DFT results

Q: What does r²SCAN+rVV10 and r²SCAN give for ZnIn₃AsSe₄ (space group P1) (remark: signs depend on the cell's orientation)?
A: The piezo constant e31 is 0.05 C/m², the piezo constant e32 is 0.04 C/m², the piezo constant e33 is 0.00 C/m², the piezo constant e34 is 0.03 C/m², the piezo constant e35 is -0.10 C/m² and the piezo constant e36 is 0.12 C/m².